DFT results

## MgAu2Sn (space group Fm-3m, #225)
PET-OMat-S (machine-learned potential) results
lowest optical phonon at the zone centre (negative if imaginary): 58.68 cm⁻¹

## BaPbSe2 (space group P6_3/mmc, #194), in the BaCaSe2 lattice
MACE-MPA-0 (machine-learned potential) results
lowest optical phonon at the zone centre (negative if imaginary): 34.32 cm⁻¹

## NiAlGe (space group F-43m)
DFT-PBEsol results
lowest optical phonon at the zone centre (negative if imaginary): 212.2 cm⁻¹

## MgHg3Se4 (space group P-43m)
DFT (LDA) results
lowest optical phonon at the zone centre (negative if imaginary): 16.64 cm⁻¹